Simulation summary

Within DD-r2SCAN, a phosphorus dopant on an oxygen site in β-Ga2O3 (C2/m, monoclinic) (on the O site with 3 Ga neighbours at a mean 1.87 Å, net spin 1 μB at charge +2 and 0 μB at charge +1, in a metastable form at charge +2) (remark: one charge is never the lowest (negative U); such barriers missed their lab check, and real ones can be far lower) is found to have a classical activation energy for electron capture at charge +2, from the CC diagram of 1.15 eV and a Marcus barrier for electron capture in charge state +2 of 1.47 eV.
Within r2SCAN+rVV10, the reaction 2 N (adatoms) → N2(g) (desorption of a group V dimer) at two adatoms in neighbouring hollows (bare N and bare N) on clean Al0.25Ga0.75N(0001) with N adatoms (not counting the cost of moving one adatom there from the 2×2 pattern, 1.04 nm² cell) (remark: not checked against measurements; a higher saddle may lie on the way; a spin crossing wasn't calculated; its electronic state is in doubt; one random arrangement of the alloy) is found to have a barrier height of 2.50 eV.
The band of the bend of OH bonded to Si (the higher in wavenumber of 2 such; 2 modes per cell) at the reacting site before the step O-H* + O-MoCl4* → (O)2MoCl3* + HCl (earlier: MoCl5 binds at O-H and loses Cl as HCl) on SiO2 (amorphous, surface OH: 4.1 nm⁻²) (1.5 nm² cell) was studied in PBEsol (remark: not checked against measurements; one small patch, and a learned potential made the glass), where its IR intensity per cell from the dynamic dipole normal to the surface equals 22 km/mol.
One impact of a neutral 25 eV Ar atom on fluorinated monoclinic HfO2(-111), with 18.3 F per nm² (incident at 55° from the normal, on a line that passes 1.85 Å from F 1.2 Å above the top and 0.91 Å from F 0.9 Å above the top, slab at 0 K, depths below the host's highest atom, negative above it) was studied in r2SCAN molecular dynamics (remark: the total energy wasn't well conserved; one trajectory, not a mean), where its ΔE_pot(t = 1.2 fs) equals 0.00 eV, its ΔE_pot(t = 7.1 fs) equals 0.01 eV, its ΔE_pot(t = 13 fs) equals 0.04 eV, its ΔE_pot(t = 18.9 fs) equals 0.07 eV, its ΔE_pot(t = 24.8 fs) equals 0.20 eV and its ΔE_pot(t = 30.8 fs) equals 0.87 eV.
A platinum dopant on an aluminum site in alpha-Al2O3 (charge +2, spin 1/2, about C1 symmetry, nucleus: O with 3 Al at 1.89 to 2.18 Å and 1 Pt at 1.90 Å, 1.9 Å from the atom with the most spin) was studied in DD-PBE0 on HSE06 geometries, where its a_iso(¹⁷O) equals -37.9 MHz, its anisotropic part b of the ¹⁷O hyperfine interaction (A∥ = a_iso + 2b) equals -63.8 MHz, its ¹⁷O quadrupole coupling constant equals 6.50 MHz and its site spin magnetisation (Voronoi-cell integration) equals 0.377 electrons.
Within r2SCAN, an O atom (bonded to 2 In, 1 Ga and 2 Zn at 2.08 to 2.33 Å) in a-InGaZnO (In:Ga:Zn = 3:1:1) (defect-free, quenched sample 8) (remark: such values missed their lab check; a learned potential made the glass) is found to have a C_Q (e²qQ/h) of ¹⁷O of 2.14 MHz and a quadrupolar asymmetry parameter ηQ of 0.87.
The reaction H* + H* → H2(g) (recombinative desorption) at neighbouring atoms of two dimers in one row (Ge-H and Ge-H) on otherwise clean Ge(001) 2×1 surface with one substitutional Ga atom dimerised with the first atom (2.56 nm² cell) was studied in r2SCAN+rVV10 (remark: not checked against measurements), where its reaction energy ΔEr to the isolated products equals 1.21 eV and its energy change of reaction up to the adsorbed products equals 1.34 eV.
thermal ALD of Cu on Cu(111) from Cu(hfac)(cod), then O3, then H2 (doses: 10 Pa for 2 s then 100 Pa for 10 s then 100 Pa for 10 s, with 5 s purges, cod: 1,5-cyclooctadiene, hfac: hexafluoroacetylacetonate) was studied in a mean-field microkinetic model on optB88-vdW//rev-vdW-DF2 (worse than guessing on published processes) (remark: this model missed its lab check; the precursor already loosens a ligand as it lands; the model has no sink for the precursor's carbon, so any that stays limits growth; saturation is unsure, as dense layers rebuild the surface; self-limited growth, with solid C favoured), where its net per-cycle Cu growth at 300 °C equals 7.1 atoms/nm².
Within rev-vdW-DF2, CH3CH2OH on Cl-precovered Mo(110) (8.9 Cl/nm²) (1.12 nm² cell) is found to have an adsorbate net charge from Bader charge analysis of 0.00 e, a work function change upon adsorption, ΔΦ of -0.45 eV and a harmonic ν_max of the adsorbate of 3658 cm⁻¹.
Within r2SCAN ΔSCF on r2SCAN+rVV10 geometries, a C atom (bonded to 3 H and N; one of 6 alike) of intact adsorbed HfCp(NMe2)3 on bare Al(111) surface (coverage 0.91 per nm²) (remark: its lab check passed, but had no case like this; the hole is probably overscreened in this small cell; a charge-transfer final state, so the main line may lie higher) is found to have a C 1s core-level binding energy relative to EF (calibrated against one experimental peak) of 287.19 eV.
Within PBEsol on HSE06 geometries, the nitrogen–nitrogen complex (N_i–N_i) in wurtzite AlN (P6_3mc, hexagonal) (charge +1, spin 1/2, about C1 symmetry, nucleus: N with 2 N at 1.34 to 1.40 Å and 2 Al at 1.81 to 2.28 Å, part of the defect and with the most spin) is found to have a ¹⁴N isotropic hyperfine coupling constant of 10.9 MHz, a dipolar hyperfine coupling T of ¹⁴N (A∥ = A_iso + 2T) of 22.8 MHz, a quadrupolar coupling constant CQ for nitrogen-14 of 4.11 MHz and a site spin magnetisation (Voronoi-cell integration) of 0.386 electrons.
Within ωB97M-V/C-PCM//B3LYP-D4, the aqueous cleavage of the Ge-Ge bond of GeH2-Ge on an edge of a ten-atom cage cut from germanium and capped with H, as on a (100) face (a cluster model of germanium) by water (3 further explicit waters, in pure water, direct path with no adduct) (remark: this method missed its lab check; the change with temperature is unreliable; rough, as its top isn't a saddle; ωB97M-V's barriers for Ge and SiGe are far above those from measured etch rates) is found to have a log10 of the per-bond transition state theory rate in s⁻¹ at 80 °C in pure H2O of -14.2 and a log10 of the per-bond transition state theory rate in s⁻¹ at 160 °C in pure H2O of -10.6.
Within PBEsol on HSE06 geometries, the copper–magnesium complex (Cu_Zn–Mg_Zn) in zincite (ZnO) (charge +1, spin 1, about C1 symmetry, nucleus: O with 1 Cu at 1.90 Å and 3 Zn at 2.04 to 2.05 Å, 1.9 Å from the atom with the most spin) is found to have an a_iso(¹⁷O) of -14.3 MHz, an anisotropic part b of the ¹⁷O hyperfine interaction (A∥ = a_iso + 2b) of -13.2 MHz, a ¹⁷O quadrupole coupling constant of -3.17 MHz and a site spin magnetisation (Voronoi-cell integration) of 0.204 electrons.
Within rev-vdW-DF2, Si-terminated ZrSi2(021) with one Zr atom 1.1 Å below the surface replaced by Ti (axes c < a < b) is found to have a height of the titanium atom over the uppermost atoms of the pristine surface of -1.24 Å, an off-center displacement of Ti of 0.15 Å, a minimum Ti–Si interatomic distance of 2.63 Å, a Ti Bader charge of 1.18 e and a maximum relaxation distance of any host atom of 0.14 Å.
Within r2SCAN+rVV10, a supported Ta_2 cluster on bare ZrN(100) (lowest form found, unreacted with the surface) (remark: this method missed its lab check) is found to have a per-atom dissociation energy of the supported cluster into isolated adatoms of 1.01 eV, a ΔE for detaching one adatom to infinite separation on the surface of 2.03 eV, an E_form per atom (vs. bulk metal) of 2.48 eV and a binding energy per atom relative to free atoms (positive = bound) of 5.83 eV.
An In atom (bonded to 6 O; 2.90 Å from the defect) at interstitial H (charge +1; as a hydroxyl; nearest metals Ga at 2.6 Å, In at 2.7 Å, In at 2.8 Å, In at 2.9 Å and Zn at 3.3 Å) in a-InGaZnO (In:Ga:Zn = 5:1:6) was studied in HSE06 on r2SCAN geometries (remark: such values missed their lab check, which had only other elements; a learned potential made the glass), where its ¹¹⁵In quadrupole coupling C_Q (eQV_zz/h) equals -316 MHz.
the antipolar Pbca phase of Hf0.5Zr0.5O2 with 12.5% Ti substitution on the cation sublattice (clamped to the polar phase's (001) plane at -2% biaxial strain, in its own lowest orientation, one quasi-random Hf14Zr14Ti4O64 cell) was studied in r2SCAN+rVV10, where its V per cation equals 32.70 Å³ and its mean in-plane stress (tensile positive) equals 1.2 GPa.
the gas-phase dissociation Mg(SiMe3)2⁺ → Mg(SiMe3) + SiMe3⁺ was studied in ωB97M-V//ωB97X-D3(BJ) (remark: not checked against measurements), where its dissociation energy at 0 K equals 1.80 eV.
(Zn, W)-codoped GaN in the rocksalt structure (25% and 8.33% of cation sites, respectively) (stress-free, one quasi-random Ga32Zn12W4N48 cell) was studied in HSE06 on r2SCAN+rVV10 geometries (remark: the same calculation in r2SCAN+rVV10 missed its lab check), where its E − Ewz equals 664.5 meV per formula unit.
Within r2SCAN, an O atom (bonded to 4 Zn; to 5 Zn without the defect; 3.14 Å from the defect) at interstitial H (charge +1; as a hydroxyl; nearest metals Zn at 2.3 Å, Zn at 2.3 Å, Zn at 2.4 Å, Zn at 2.6 Å and Zn at 2.9 Å) in amorphous Ga-Zn oxide (Ga:Zn = 1:5) (remark: not checked against measurements; a learned potential made the glass; without the cell's charged background, about 0.2 eV higher per unit of positive charge; with the core hole its sign may differ) is found to have an O 1s XPS binding energy shift (initial-state approximation) referenced to the mean of all O sites in the defect-free film of 0.01 eV and an O 1s binding energy shift in the initial-state approximation, relative to the same atom without the defect of 0.14 eV.
Within HISS, an osmium dopant on a titanium site in tetragonal SrTiO3 (I4/mcm, tetragonal) (net spin 2 μB at charge +2 and 3 μB at charge +1) (remark: depends on the cell's size; may include a distortion of the host itself; from an extrapolated curve; such barriers missed their lab check, and real ones can be far lower) is found to have a classical thermal barrier for hole capture from the 1D configuration-coordinate model, starting charge state +1 of 0.06 eV.
Within HSE06 ΔSCF on r2SCAN+rVV10 geometries, a surface Ge atom (bonded to 3 Ge, and to F of the adsorbate; 0.6 Å below the adsorbate-free surface's top heavy atom) beside reacted SF4 (split into F2S (on Ge) and 2 × F (on Ge)) on bare (100)-oriented germanium surface with asymmetric dimers in a primitive (2×2) pattern (coverage 0.78 per nm²) (remark: its lab check passed, but had no case like this; a 3p hole stands in for the 3d one; other products may be lower) is found to have a BE(Ge 3d5/2) relative to E_vac of the surface prior to adsorption (single-line experimental calibration) of 34.65 eV and a germanium 3d5/2 core-electron binding energy shift (ΔCEBE) from the same level in the substrate of 0.83 eV.
Within PBEsol on HSE06 geometries, Ga on Si's site next to Ti on Si's site in 4H-SiC (P63mc) (4H polytype, charge 0, spin 1/2, on the hexagonal site of Si and the quasi-cubic site of Si, about Cs symmetry, nucleus: C with 3 Si at 1.85 to 1.88 Å and 1 Ga at 2.02 Å, with the most spin, mean of 2 alike) (remark: probably depends on the cell's size) is found to have an isotropic HFCC for ¹³C of 6.78 MHz, a dipolar ¹³C hyperfine coupling constant T (A∥ = a_iso + 2T) of 10.3 MHz and a site spin magnetisation (Voronoi-cell integration) of 0.103 electrons.
Within r2SCAN+rVV10, the band of the Si-P stretch of PH2 bonded to Si (mixed with the motion of the slab's own bonds; one mode per cell) at the reacting site after the step PH3(g) → PH2* + H* (at an adatom and the nearest rest atom (bare Si and bare Si)) on clean Si(111)-2 × 2 bearing adatoms (1.5 nm² cell) (remark: not checked against measurements; the product may have lower forms) is found to have an IR intensity per cell from the dynamic dipole normal to the surface of 1.2 km/mol.